We ran r2SCAN meta-GGA on Al–Re vacancy pair in ReAl$_6$ [Cmcm] (remark: not checked against measurements; may depend on the cell's size; uses lower magnetic states in which it wasn't relaxed) and found that its association energy for Al vacancy and Re vacancy (positive = bound) is 0.50 eV.

We ran RPBE on rescaled r2SCAN geometries on a freestanding 1.12-nm-thick (110)-oriented thin film of molybdenum (Mo) [Im$\bar{3}$m] (5 atomic layers thick, top surface covered by an ordered hydrogen overlayer at 7.1 atoms nm⁻², T = 300 K, current ∥ [001]) (remark: not checked against measurements) and found that its width-normalised Sharvin conductance G$_{Sh}$/W is 16.5 G₀/nm, its Sharvin conductance per unit area is 1.14 ×10¹⁵ S/m², its (G$_{bal}$/A)/(G$_{bal}$/A)_bulk is 0.914, its conductivity ratio σ/σ$_{bulk}$ assuming equal, constant relaxation times is 0.666 and its ballistic conductance normalised by that of the bare film for the same transport direction is 0.834.

When the reaction O-H* + O-SiH2Cl* → (O)2SiH2* + HCl (later ligand exchange; following O-H* + SiH2Cl2 → O-SiH2Cl* + HCl; the grafted Si is bonded to one O of the surface) on hydroxylated (0001) surface of α-Al$_2$O$_3$ with a bridging OH density of 15.3 nm⁻² (periodic surface cell, 1.37 nm²) is calculated with RPBE//r2SCAN+rVV10 (remark: not checked against measurements), the reaction energy ΔE$_r$ to the isolated products is 0.39 eV, the reaction energy ΔE before by-product desorption, products adsorbed is 0.46 eV and the energy of desorption of the gaseous product is -0.08 eV.

We ran TASK on r2SCAN geometries on crystalline InAs (F-43m) containing 6.25 Cd_In impurities per hundred In sites (1.1×10²¹ cm⁻³) (ordered doping with neutral centers, lattice parameters constrained to undoped r2SCAN+rVV10 values, excluding spin-orbit coupling) (remark: the same calculation in HSE06 missed its lab check) and found that its increase in the optical gap ΔE$_g$,opt is 0.570 eV, its hole optical effective mass is 0.490 m_0 and its ω$_p$ (unscreened) is 1.77 eV.

When dissociative attachment (e + CaS → Ca + S⁻, gas phase) is calculated with ωB97M-V//ωB97X-D3(BJ) (remark: not checked against measurements), the thermodynamic threshold energy at 0 K is 1.15 eV.

We ran r2SCAN meta-GGA on the fluorine-on-oxygen substitutional defect in amorphous indium-gallium-zinc oxide (In:Ga:Zn molar ratio of 4:1:1) (charge -1, as a fluoride ion, with two electrons trapped near it, with F bonded to In at 2.21 Å, In at 2.23 Å, In at 2.42 Å) (remark: a learned potential made the glass; in a larger cell the conduction band may take its electrons) and found that its largest harmonic vibrational wavenumber with only the defect atoms free to move is 363 1/cm and its Bader partial charge on that fluorine is -0.81 e.

When the Co interstitial (Co$_{i}$) in ordered Sc$_{0.125}$Al$_{0.875}$N [Cm] (chemically ordered alloy) is calculated with HSE06 hybrid DFT (remark: a lower state may be missing; this method missed its lab check on levels), the E$_{ZPL}$ (electron capture, initial charge +2) is 3.43 eV, the Franck–Condon relaxation energy on electron trapping by the +2 charge state is 0.81 eV, the average phonon energy for electron capture in charge state +2 is 84 meV, the S (Huang–Rhys, lower bound) for e⁻ capture at q = +2 is 9.6, the classical energy barrier to non-radiative electron capture by the defect in charge state +2 is 2.11 eV and the emission peak energy for radiative electron capture in charge state +2 is 2.62 eV.

When a surface In atom (bonded to 4 O, and to O of the adsorbate; 1.2 Å below the adsorbate-free surface's top heavy atom) beside reacted hexafluoroacetylacetone (enol) (split into C5HF6O2 (on In and Zn) and H (on O)) on bare a-InGaZnO$_4$ surface (at a coverage of 0.86/nm²) is calculated with r2SCAN ΔSCF on r2SCAN+rVV10 geometries (remark: its lab check passed, but had no case like this; one small patch, and a learned potential made the glass; other products may be lower), the In 3d5/2 binding energy shift relative to the substrate peak is 0.56 eV, the In 3d5/2 CLS in the initial-state approximation, relative to the substrate peak is 0.40 eV and the final-state relaxation term in BE(In 3d5/2) − BE(substrate In 3d5/2) is 0.16 eV.

When the reaction Si-O + HBr → Si-Br + H-O of one molecule with one Si-O bond in organosilicate glass (SiCOH) with 25% of the bridging O atoms replaced by CH$_2$ (Si$_{32}$C$_{16}$O$_{48}$H$_{32}$ supercell) (site-averaged over 3 representative bonds) is calculated with r2SCAN+rVV10 (remark: this method missed its lab check on reaction energies; the glass is a bond-switching model; at some sites the attacked bond doesn't fully break), the Δ$_r$E relative to the infinitely separated molecule and glass, negative if exoergic is 1.07 eV.

When a Cl atom (bonded to Al; accepting an H bond from O; one of 3 alike) of intact adsorbed AlCl3 on hydroxylated (111) surface of MgO with a bridging OH coverage of 13.1 nm⁻² (at a coverage of 1.09/nm²) is calculated with r2SCAN ΔSCF on r2SCAN+rVV10 geometries (remark: not checked against measurements), the Cl 2p3/2 binding energy shift relative to Cl bonded to Al in gas-phase AlCl$_3$ is -5.92 eV, the initial-state contribution to the Cl 2p3/2 core-level shift relative to Cl bonded to Al in gas-phase AlCl$_3$ is -4.78 eV and the core-hole screening part of the Cl 2p3/2 CLS relative to Cl bonded to Al in an isolated AlCl$_3$ molecule is -1.14 eV.

We ran ωB97M-V/SMD//B3LYP-D4 with 12 explicit outer waters and a learned potential's vibrations on the aqueous conversion of [In(OH)(H2O)5]²⁺ (octahedral, singlet) to [In(OH)(H2O)6]²⁺ (pentagonal bipyramidal, singlet) (H₂O(l) used to balance the equation) (remark: not checked against measurements; unsure by about 10 kJ/mol) and found that its standard Gibbs free energy change at 25 °C is 24.0 kJ mol⁻¹.

When the adsorbed product of the step O-AlMe(OiPr)* + O3 → O-AlMe(OCMe2-OOOH)* (earlier: AlMe2(OiPr) monomer binds at O-H and loses Me as CH4) on SiO$_2$(101) (α-cristobalite, single SiOH: 4.9 nm⁻²) (at a coverage of 0.61/nm²) is calculated with r2SCAN on r2SCAN+rVV10 geometries (remark: the product may have lower forms), the ΔE$_{vac}$ relative to the adsorbate-free surface is -0.08 eV.

When the ligand exchange reaction [In(H$_2$O)$_6$]³⁺ + HS⁻ → [In(HS)(H$_2$O)$_5$]²⁺ + H$_2$O in water (ligand, in any protonation state: sulfide) is calculated with DLPNO-CCSD(T)/CBS//B3LYP-D4 plus ωB97M-V/SMD solvation with no outer waters (remark: the same calculation in ωB97M-V/SMD missed its lab check; the method's mean absolute error on like measurements is 9.5 log units), the log₁₀ K$_{bind}$ (25 °C) is 22.6.

We ran ωB97M-V//ωB97X-D3(BJ) on the gas-phase dissociation SnCl2(NEt2)⁺ (in loosely held pieces) → SnCl(NEt2) + Cl⁺ (remark: not checked against measurements) and found that its D(0 K) is 9.26 eV.

When an In atom (neighbours O at 2.09, 2.13, 2.15, 2.19, 2.24 and 2.47 Å; nearest metal In at 3.27 Å; 5.08 Å from the defect) at an O vacancy (charge +1; the missing O was bonded to 4 In; nearest metals In at 2.0 Å, In at 2.3 Å, In at 2.4 Å, In at 2.8 Å and In at 4.0 Å) in In$_2$O$_3$ (amorphous) is calculated with HSE06 on r2SCAN geometries (remark: not checked against measurements; a learned potential made the glass; it may ionize in a larger cell; this method's Ga and In couplings were 30 to 70% too small in two measured radicals; the isotropic part lacks core polarization; this form is never the stable one in HSE06), the a$_{iso}$(¹¹⁵In) is 105 MHz, the weakest principal hyperfine coupling to the indium-115 nucleus is 99.0 MHz, the ¹¹⁵In A-tensor principal value (middle by absolute value) is 100 MHz and the largest-magnitude eigenvalue of the In-115 hyperfine matrix is 115 MHz.

When vacant O site in amorphous In–Ga oxide (In:Ga = 2:1) (sample mean, E$_F$ at the conduction-band edge, referenced to ½O$_2$) is calculated with HISS (remark: a learned potential made the glass; not checked against measurements), the formation energy of the most stable site plus percolation barrier for migration, charge +2 is 3.65 eV.

We ran DD-r2SCAN on Si on Ga's site next to a vacancy of N in wurtzite GaN [P63mc] (net spin 0 μB at charge +2 and 1 μB at charge +1) (remark: the pair isn't bound at some charges) and found that its trap level E$_t$ − E$_v$ (2+/+) is 2.48 eV and its trap depth E$_c$ − E$_t$ (2+/+) is 1.21 eV.

When the splitting of the silicon model compound SiH$_2$(SiH$_3$)-SiH$_3$ at the Si-Si bond by H$_3$PO$_4$ in water (microsolvated by 3 additional H2O, c(etchant) = 1 mol/L, direct path without an adduct) is calculated with ωB97M-V/SMD//B3LYP-D4 (remark: this method missed its lab check), the Gibbs free energy of association of the separated reactants into the reactant complex at 25 °C is 29.8 kJ mol⁻¹, the transition-state free energy relative to infinitely separated reactants at 25 °C (Si–O bond forms as Si–Si bond breaks, with 2 H transfers) is 133.5 kJ mol⁻¹ and the free energy of the product complex with respect to the isolated reactants at 25 °C is -43.2 kJ mol⁻¹.

We ran RPBE on r2SCAN geometries on Cu on C's site in Ta2AlC [P63/mmc] (remark: not checked against measurements) and found that its Cu impurity formation energy, referenced to bulk Cu and diamond is 4.98 eV.

When the reaction O-H* + HfCl4 → O-HfCl3* + HCl at a full inhibitor layer of acetylacetone (enol) (bound by Hacac + OH* → C5H7O2* + H2O; 3.0 per nm²), less one molecule per cell, on hydroxylated m-ZrO$_2$($\bar{1}$11) surface (4.5 bridging OH/nm²) (at a gas pressure of 10 Pa, in a 1.33 nm² simulation cell) is calculated with transition-state theory on ωB97M-V//r2SCAN+rVV10 (remark: not checked against measurements; a lower path may exist; from a constrained structure, not a true saddle; the reference layer relaxed to a lower form; the top may be a constrained point on the way into the layer; with estimated vibrations), the Arrhenius E$_a$ of the reaction from the adsorbed state at 250 °C is 1.03 eV, the base-10 logarithm of the unimolecular rate constant from the adsorbed state in s⁻¹ at 250 °C is 3.5 and the log10 of the reaction probability at 250 °C is 0.0.

When the gas-phase dissociation RuEt(CO)⁺ (rearranged) → RuEt + CO⁺ is calculated with ωB97M-V//ωB97X-D3(BJ) (remark: not checked against measurements; a ground state's spin is unsure; a species has a lower, rearranged form), the D(0 K) is 9.45 eV.

We ran r2SCAN meta-GGA on a Pt-for-Al substitution (PtAl) in w-aluminium nitride (charge state 0, 3 unpaired spins) and found that its on-site force constant of Pt along the softest direction is 10.8 eV/Å², its intermediate principal value of the onsite force-constant tensor Φ$_{ii}$ of the platinum atom is 10.8 eV/Å² and its maximum principal value of the onsite force-constant tensor Φ$_{ii}$ of the platinum atom is 11.2 eV/Å².

We ran r2SCAN-D4//ωB97X-D3(BJ) on the gas-phase dissociative electron attachment e⁻ + MoO2Cl(NH2) → MoO2(NH2) + Cl⁻ (remark: not checked against measurements) and found that its thermodynamic threshold energy at 0 K is 0.86 eV.

We ran CCSD(T)//PBE0-D3(BJ) on the gas-phase reaction CH3N(CH3)CHCH2 → HN(CH3)2 + C2H2 (remark: not checked against measurements) and found that its ΔH_298K of reaction is 156.6 kJ mol⁻¹.

When the reaction SiH2(g) + CH3* → CH2(SiH3)* (insertion in a surface bond) at a surface Si atom on otherwise H-passivated 4H-SiC(0001) (H* on an Si next to the site, 0.98 nm² cell) is calculated with transition-state theory on HSE06-D3(BJ)//r2SCAN+rVV10 (remark: not checked against measurements), the log k (base 10, s⁻¹) referenced to the adsorbed state, T = 1100 °C is 9.2.

When the Mo interstitial (Mo$_{i}$) in c-elemental silicon (at the chemical-potential limit giving the lowest formation energy, Δμ(Mo) = -1.41 eV (elemental reference)) is calculated with r2SCAN with HSE06 band edges (remark: a lower state may be missing; the defect may not keep this charge in a larger cell; an unsure finite-size correction; not checked against measurements), the formation energy at the VBM for charge state +3 is 4.20 eV.

When an O atom (bonded to 2 In, 1 Ga and 1 Zn at 1.93 to 2.25 Å) in amorphous phase of In-Ga-Zn-O with 2:1:2 cation stoichiometry (pristine, quenched model 1) is calculated with r2SCAN meta-GGA (remark: such values missed their lab check; a learned potential made the glass), the ¹⁷O quadrupole coupling C_Q (eQV_zz/h) is -1.35 MHz and the asymmetry parameter η of the electric field gradient tensor is 0.29.

When the reaction ZnCl2* + DME(g) → ZnCl2(DME)* (DME = 1,2-dimethoxyethane) at a top Zn atom (originally bonded to 3 O) on adsorbate-free wurtzite ZnO(10$\bar{1}$0) (1.34 nm^2 surface supercell) is calculated with r2SCAN+rVV10 (remark: not checked against measurements; a state may be metastable), the energy of reaction for ligand uptake is -1.34 eV.

When F impurity at the coincidence interface of (111)-oriented Cu and (0001)-oriented Ru (one solute atom per 0.72 nm², with Ru strained -2.7% and -2.7% to fit a 13:12 surface-cell match at 16.1° rotation) is calculated with RPBE (remark: the same calculation in r2SCAN missed its lab check; an idealized interface, with no sites tried inside the Ru; the conductor would break within itself first), the change in ideal work of separation per segregant atom, Rice-Wang thermodynamic model, segregant on the Ru fracture surface (negative if embrittling) is -1.83 eV.

When the reaction H2Se(g) → SeH* + H* (dissociative adsorption) at two bonded surface atoms (bare Ge and bare Ge) on otherwise H-terminated Ge(110) (periodic surface cell, 1.36 nm²) is calculated with HSE06-D3(BJ)//r2SCAN+rVV10 with a ωB97M-V cluster correction (remark: not checked against measurements), the adsorption energy before reaction, E(adsorbed) − E(separated) is -0.78 eV and the energy of the product relative to the separated reactants is -2.14 eV.

We ran r2SCAN meta-GGA on β-Ga$_2$O$_3$:Al (C2/m, [Al] = 6.3×10²⁰ cm⁻³, on 1.67% of Ga sites) (neutral impurity under periodic boundary conditions, site surrounded by 6 O, site-symmetry group m (C$_s$), cell held at the undoped r2SCAN lattice, without spin-orbit coupling) (remark: not checked against measurements; another form is close in energy, and other methods may prefer it) and found that its Ω$_{cell}$ × rms electron–dopant matrix element M$_{kk}$′ for k and k′ 0.56 Å⁻¹ apart at 0.92 eV from the band edge is 33 eV Å³.

We ran r2SCAN-D4//ωB97X-D3(BJ) on the gas-phase dissociation SnF4(C2H4) → SnF4 + C2H4 (remark: not checked against measurements) and found that its dissociation energy at 0 K is 0.42 eV.